At the r²SCAN level, NiAs-type PtSb shows a density of states within about 0.2 eV of the Fermi energy of 0.442 states/eV per atom, a mean Fermi speed of 7.727 10⁵ m/s, a polycrystalline shear modulus in the Voigt-Reuss-Hill approximation of 33.69 GPa, an E_VRH of 93.46 GPa, a stiffness matrix element C11 of 181.2 GPa and a stiffness matrix element C12 of 119.6 GPa.

According to GAM, Ta₄VW (Pmmm) has a V/N of 17 Å³ per atom.

According to r2SCAN+D3(BJ), HgS (P3₁21) has a mass density of 9.177 g/cm^3, an average distance from each atom to its closest neighbor of 2.659 angstrom, a unit-cell parameter a of 3.897 angstrom, a length of lattice vector c of 9.600 angstrom and a d_min(Hg–any atom) of 2.659 angstrom. Measurements on HgS (P3121) find a density of 8.1 g/cm³ (trigonal, red, 293 K) and a = 4.14, c = 9.49 Å (cinnabar).

According to r²SCAN, HfN₄ScZr₂ (P2/m) has a bulk modulus B_0 of 255 GPa.